Crystal & Space group & System & Theory & Result \\
\hline
tetragonal CoAlGe & P4/nmm, no. 129 & under biaxial strain of +1% in the (110) plane & PBEsol & lowest optical phonon at the zone centre (negative if imaginary) 137.4 cm⁻¹ \\
rhombohedral KIrS2 & R3m, no. 160 & uniaxially strained by +1.5% along [0001] & LDA & calculated band gap 1.01 eV \\
cubic ZrRuAl2 & F-43m, no. 216 & - & PET-MAD-S 1.6 (machine-learned potential) & volume 16.0 Å³/atom \\
LiLaScCd & F-43m & - & HSE03 & elastic constant C44 28.47 GPa; Poisson's ratio (Hill average) 0.299; longitudinal speed of sound in a polycrystal 3.865 km/s; transverse speed of sound in a polycrystal 2.069 km/s; elastic Debye temperature 231.8 K \\